TiO$_{2}$ (anatase, 8 f.u.) with Ca on 1 of the Ti sites and F on 2 of the O sites (lowest in energy of the arrangements tried, relaxed to σ$_{ij}$ = 0, P$\bar{4}$2m space group, ideal anatase frame with a ≤ b, one domain, fixed-strain response at 0 K) was studied in PBEsol (remark: the same calculation in r2SCAN+rVV10 missed its lab check), where its Tr(ε$_{static}$)/3 equals 38.3, its static relative permittivity along the a axis equals 46.5, its static permittivity ε$_{b}$ equals 46.5 and its c-axis static dielectric constant equals 21.8. the noncentrosymmetric orthorhombic Pca2₁ polymorph of ZrO$_{2}$ (-3% biaxial strain in the (111) plane of the film) was studied in PBEsol (remark: not checked against measurements), where its tr(ε^S)/3 (static, relative) equals 24.9, its film k value (static, out-of-plane, fixed strain) equals 26.7, its mean optical dielectric constant equals 5.54, its long-axis (a) static dielectric constant, strain-clamped equals 21.0, its low-frequency dielectric constant along [010], clamped cell equals 26.1 and its static dielectric constant along the polar c axis at fixed strain equals 27.6. tetragonal (P42/nmc) HfO2 with Mn on 9.38% of the cation sites and compensating vacancies on 4.69% of the O sites (stress-free, one quasi-random Hf29Mn3O61 cell) was studied in r2SCAN (remark: the same calculation in r2SCAN+rVV10 missed its lab check; the tetragonal cell is distorted, and is tetragonal only on average), where its tr(ε^S)/3 (static, relative) equals 25.6, its minimum principal value of the static relative permittivity tensor at fixed strain equals 24.0, its median principal value of the static relative permittivity tensor, constant strain equals 25.8 and its maximum principal value of the clamped static dielectric tensor (constant strain) equals 27.2. Within r2SCAN+rVV10, charge-compensated Dy-doped tetragonal HfO$_{2}$ (P42/nmc) with Dy on 6.25% of cation sites and vacancies on 1.56% of O sites (zero external stress, random alloy modelled by one Hf$_{30}$Dy$_{2}$O$_{63}$ SQS) (remark: this method missed its lab check; linear only in small fields) is found to have a tr(ε^S)/3 (static, relative) of 60.0, a minimum principal value of the static relative permittivity tensor at fixed strain of 20.1, a median principal value of the static relative permittivity tensor, constant strain of 72.8 and a maximum principal value of the clamped static dielectric tensor (constant strain) of 86.9. monoclinic (P21/c) ZrO2 with C on 6.25% of the cation sites (stress-free, one quasi-random Zr30C2O64 cell) was studied in HSE06, where its tr(ε^S)/3 (static, relative) equals 18.2, its minimum principal value of the static relative permittivity tensor at fixed strain equals 16.1, its median principal value of the static relative permittivity tensor, constant strain equals 18.9 and its maximum principal value of the clamped static dielectric tensor (constant strain) equals 19.6. Within r2SCAN, the polar Pca2₁ phase of HfO$_{2}$ with 12.5 cat.% Ce ((111) film, -2% biaxial strain, one Hf$_{28}$Ce$_{4}$O$_{64}$ SQS) (remark: not checked against measurements) is found to have a tr(ε^S)/3 (static, relative) of 23.4, a film k value (static, out-of-plane, fixed strain) of 25.0, a mean optical dielectric constant of 5.01, a long-axis (a) static dielectric constant, strain-clamped of 20.4, a low-frequency dielectric constant along [010], clamped cell of 24.5 and a static dielectric constant along the polar c axis at fixed strain of 25.2. Within r2SCAN+rVV10, Hf$_{0.5}$Zr$_{0.5}$O$_{2}$, polar orthorhombic Pca21 structure, O sublattice 1.56% vacant with no charge compensation (zero external stress, random alloy modelled by one Hf$_{16}$Zr$_{16}$O$_{63}$ SQS) (remark: not checked against measurements) is found to have a tr(ε^S)/3 (static, relative) of 22.9, a mean optical dielectric constant of 5.09, a long-axis (a) static dielectric constant, strain-clamped of 20.2, a low-frequency dielectric constant along [010], clamped cell of 24.7 and a static dielectric constant along the polar c axis at fixed strain of 23.8. monoclinic (P21/c) ZrO2 with N on 3.12% of the anion sites and H on 3.12% of the anion sites (supercell of Zr$_{32}$O$_{60}$N$_{2}$H$_{2}$, σ$_{ij}$ = 0 for all components) was studied in r2SCAN+rVV10, where its tr(ε^S)/3 (static, relative) equals 19.5, its minimum principal value of the static relative permittivity tensor at fixed strain equals 16.4, its median principal value of the static relative permittivity tensor, constant strain equals 20.6 and its maximum principal value of the clamped static dielectric tensor (constant strain) equals 21.4. Ga/F co-doped SrTiO$_{3}$ perovskite (1 Ga replacing Ti and 1 F replacing O per 8 f.u.) (0 K clamped monodomain response, lowest-energy atomic arrangement found, zero-stress geometry in Pm, axes a$_{pc}$ ≤ b$_{pc}$ ≤ c$_{pc}$) was studied in LDA (remark: the same calculation in r2SCAN+rVV10 missed its lab check; the cell is polar, so this may be a frozen ferroelectric's response; omits the quantum motion that keeps real SrTiO3 non-polar), where its Tr(ε$_{static}$)/3 equals 168, its static relative permittivity along the a axis equals 160, its static permittivity ε$_{b}$ equals 186 and its c-axis static dielectric constant equals 159. rutile TiO$_{2}$ with 1 Ti replaced by Si in a supercell of 8 formula units (pseudomorphic (110) layer on MoO$_{2}$, SG Cm, ideal rutile axes a ≤ b, monodomain, 0 K, const. strain) was studied in r2SCAN+rVV10 with PBEsol's Born charges and ε∞ (remark: this method missed its lab check; for one orientation of the dopants; the cell is polar, so this may be a frozen ferroelectric's response; undoped rutile TiO2 comes out much too soft), where its Tr(ε$_{static}$)/3 equals 57.8, its out-of-plane static dielectric constant equals 67.5, its static relative permittivity along the a axis equals 53.9, its static permittivity ε$_{b}$ equals 53.9 and its c-axis static dielectric constant equals 65.5. Within r2SCAN, polar orthorhombic (Pca21) Hf$_{0.5}$Zr$_{0.5}$O$_{2}$ with Gd on 12.5% of the cation sites and compensating vacancies on 3.12% of the O sites ((111) film, +2% biaxial strain, one Hf$_{14}$Zr$_{14}$Gd$_{4}$O$_{62}$ SQS) (remark: not checked against measurements; the polar phase is strongly distorted; linear only in small fields) is found to have a tr(ε^S)/3 (static, relative) of 34.4, a film k value (static, out-of-plane, fixed strain) of 33.6, a long-axis (a) static dielectric constant, strain-clamped of 23.5, a low-frequency dielectric constant along [010], clamped cell of 31.9 and a static dielectric constant along the polar c axis at fixed strain of 47.7. Within r2SCAN+rVV10, Sr-doped m-ZrO$_{2}$ (P21/c, 6.25% cation substitution, charge-compensating vacancies at 3.12% of O sites, dopants sequentially filling neighboring cation planes normal to the polar-phase b axis) (supercell of Zr$_{30}$Sr$_{2}$O$_{62}$, σ$_{ij}$ = 0 for all components) is found to have a tr(ε^S)/3 (static, relative) of 20.0, a minimum principal value of the static relative permittivity tensor at fixed strain of 16.7, a median principal value of the static relative permittivity tensor, constant strain of 21.2 and a maximum principal value of the clamped static dielectric tensor (constant strain) of 22.1. beryllium-doped Hf$_{0.5}$Zr$_{0.5}$O$_{2}$, monoclinic P21/c polymorph, 3.12% cation-site substitution, 1.56% of O sites vacant as compensation (in-plane cell vectors of the polar phase's (001) plane scaled by 0% biaxial strain, own orientation of lowest energy, one special quasi-random Zr$_{16}$Hf$_{15}$BeO$_{63}$ cell) was studied in PBEsol (remark: not checked against measurements), where its tr(ε^S)/3 (static, relative) equals 19.1, its out-of-plane static permittivity at fixed strain, long axis along the film normal and twofold axis in plane equals 16.0, its mean optical dielectric constant equals 5.07, its minimum principal value of the static relative permittivity tensor at fixed strain equals 15.7, its median principal value of the static relative permittivity tensor, constant strain equals 20.7 and its maximum principal value of the clamped static dielectric tensor (constant strain) equals 20.9. polar orthorhombic (Pca21) ZrO$_{2}$ with La on 6.25% of the cation sites and compensating vacancies on 1.56% of the O sites ((111) film, +2% biaxial strain, one Zr$_{30}$La$_{2}$O$_{63}$ SQS) was studied in r2SCAN+rVV10 (remark: not checked against measurements), where its tr(ε^S)/3 (static, relative) equals 30.8, its film k value (static, out-of-plane, fixed strain) equals 29.6, its mean optical dielectric constant equals 5.00, its long-axis (a) static dielectric constant, strain-clamped equals 23.7, its low-frequency dielectric constant along [010], clamped cell equals 30.9 and its static dielectric constant along the polar c axis at fixed strain equals 37.8. Within PBEsol, Ce-doped tetragonal Hf$_{0.5}$Zr$_{0.5}$O$_{2}$ (P42/nmc) with 6.25% of the cation sites substituted (in-plane cell vectors of the polar phase's (111) plane scaled by 0% biaxial strain, own orientation of lowest energy, one special quasi-random Hf$_{15}$Zr$_{15}$Ce$_{2}$O$_{64}$ cell) (remark: the same calculation in r2SCAN+rVV10 missed its lab check; functionals disagree widely) is found to have a tr(ε^S)/3 (static, relative) of 62.6, a static κ normal to the film at fixed strain, fourfold axis about 55° off the film normal of 65.9, a minimum principal value of the static relative permittivity tensor at fixed strain of 20.4, a median principal value of the static relative permittivity tensor, constant strain of 75.3 and a maximum principal value of the clamped static dielectric tensor (constant strain) of 92.0. Within PBEsol, TiO$_{2}$ in the rutile structure with Ti partially replaced by Al and Ta (1 and 1, respectively, in 8 formula units) (minimum-energy arrangement among those tried, (110) film, biaxial in-plane strain = +2%, P1, ideal rutile coordinate system with a ≤ b, monodomain, strain clamped, T = 0 K) (remark: the same calculation in r2SCAN+rVV10 missed its lab check; for one orientation of the dopants; the cell is polar, so this may be a frozen ferroelectric's response; undoped rutile TiO2 comes out much too soft) is found to have a Tr(ε$_{static}$)/3 of 166, an out-of-plane static dielectric constant of 132, a static relative permittivity along the a axis of 111, a static permittivity ε$_{b}$ of 167 and a c-axis static dielectric constant of 221.